DFT results

Na2HCl (R-3m), biaxial ε_∥ = -0.8%, (0001) plane by DFT (PBEsol) => lattice constant a 3.692 Å, lattice constant c 18.39 Å, density 1.892 g/cm³, mean distance to the nearest neighbour 2.577 Å, shortest distance from H to its first shell of neighbours 2.526 Å, longest distance from H to its first shell of neighbours 2.526 Å
CsCl-type PdIn by SevenNet-0 (machine-learned potential) => longitudinal speed of sound in a polycrystal 3.600 km/s, transverse speed of sound in a polycrystal 1.022 km/s, elastic Debye temperature 132.1 K